compound  space group  case  functional  remark  surface energy [J/m2]
(11-20)-oriented Ru2RhCo3 surface  P3m1  film 7.9 angstroms in thickness  DFT-HSE06  doubtful: it includes the strain energy of another functional's geometry  2.4
(10-10)-oriented Sc2TiZn6 surface  P6/mmm  film 6.4 angstroms in thickness  DFT-PBEsol  -  1.7
(11-20)-oriented La2BiTe surface  R-3m  film 6.9 angstroms in thickness  DFT-PBEsol  -  0.9
(110)-oriented LiTaCoGa surface  F-43m  film 10.3 angstroms in thickness  DFT (LDA)  doubtful: it includes the strain energy of another functional's geometry  2.5
BaCu2Te2  Pnma  (010) surface, 8.8 Å film  r2SCAN+D4  -  0.6
(11-20)-oriented InGa3PAs3 surface  R3m  film 6.1 angstroms in thickness  PET-MAD-S 1.6+D3(BJ) (machine-learned potential)  -  0.8
(11-20)-oriented YCuSi surface  P6_3/mmc  film 4.1 angstroms in thickness  DFT (LDA)  doubtful: it includes the strain energy of another functional's geometry  1.7
CrMnSb2O8  Cmmm  (100) surface, 9.6 Å film  DFT-r2SCAN  not the ground state  1.7
W8Mo  I4/mmm  (110) surface, 20.0 Å film  DFT-r2SCAN  -  3.5
(110)-oriented Sc2NiIn surface  P4/mmm  film 9.0 angstroms in thickness  MACE-MPA-0 (machine-learned potential)  -  1.0
(100)-oriented Cs2AgCuBr6 surface  I4/mmm  film 7.4 angstroms in thickness  SOGGA  doubtful: it includes the strain energy of another functional's geometry  0.1
TiCo  Cmcm  (001) surface, 7.9 Å film  DFT-HSE06  doubtful: it includes the strain energy of another functional's geometry  2.6
(11-20)-oriented SrHOBr surface  P6_3mc  film 6.2 angstroms in thickness  SevenNet-0 (machine-learned potential)  -  0.4
(001)-oriented CuPSe surface  Pnma  film 8.0 angstroms in thickness  DFT-PBEsol  -  1.1
(100)-oriented FePd6Zn5 surface  C2/m  film 19.6 angstroms in thickness  HISS  doubtful: it includes the strain energy of another functional's geometry  1.3
Ti4MnSe8  F-43m  (001) surface, 5.2 Å film  PET-OMat-S (machine-learned potential)  -  0.2